Simulation summary

Crystal; Space group; Functional; Real part of the dielectric function at 633 nm; Imaginary part of the dielectric function at 633 nm
AlZnMg14O16; Pmmm; r²SCAN; 0.26; 2.4
BiNiZr3; P2_1/m; r²SCAN; 3.7; 17
Al3RuZr2; P6_3/mmc; r²SCAN; 0.99; 22
GaNiCoZr; F-43m; r²SCAN; 9.2; 35
RuZr6N4; Cmcm; r²SCAN; -6.4; 17
TiNiSi-type AlPdTb; -; r²SCAN; -2.9; 18
Co2YB2C; I4/mmm; r²SCAN; 0.94; 26
CoSc2Ge3; Cm; r²SCAN; 0.39; 24
IrLaAsO; P4/nmm; r²SCAN; 9.3; 4.8
AlY2Ge2; P4/mbm; r²SCAN; 9.7; 26
Ir5WSc2B2; P4/mbm; r²SCAN; 14; 24
FeMnTi; Imma; r²SCAN; -3.1; 31
ZnAu2Mg4; R-3m; r²SCAN; -15; 21
Ba2In15Sn2; R-3m; r²SCAN; -27; 25
Pd7AuGa2; I4/mmm; r²SCAN; -5.2; 17
Pd3Sr2Si2; C2/m; r²SCAN; -1.5; 10